[r2SCAN+rVV10] hydroxylated α-cristobalite SiO2(101) with 4.9 single silanols per nm², etch step (*O)3Si(OH) + HBr(g) → (*O)3SiBr + H2O(g) (HBr replacing OH), 1.63 nm² cell (remark: this method missed its lab check on barriers): activation barrier relative to the adsorbed state = 1.01 eV, transition-state energy relative to the separated reactants = 0.61 eV, activation energy of the reverse reaction, measured from the adsorbed products = 0.85 eV
[RPBE//r2SCAN+rVV10] (2×1)-reconstructed Si(100) carrying one H on every dimer atom, etch step (*Si)2(*SiH)SiH + H2O2(g) → (*Si)2SiH(OH) + *SiH(OH) (H2O2 breaking the Si-Si dimer bond), 1.18 nm² cell (remark: r2SCAN+rVV10 missed its lab check on barriers; a higher saddle may lie on the way; a lower path may exist; other bonds change too; the etchant has already bound at the start; the saddle may be that of another motion): forward activation barrier from an intermediate state = 1.78 eV, transition-state energy relative to the separated reactants = 0.99 eV
[RPBE//r2SCAN+rVV10] otherwise H-terminated Si(111), reaction CH3* + H* → CH4(g) (recombinative desorption) at two neighbouring top atoms (Si-CH3 and Ge-H), 1.15 nm² cell (remark: r2SCAN+rVV10 missed its lab check on barriers; a state with two lone dangling bonds may have a lower, spin-polarized form): activation energy E_a = 2.65 eV, reverse reaction barrier relative to the adsorbed product state = 1.21 eV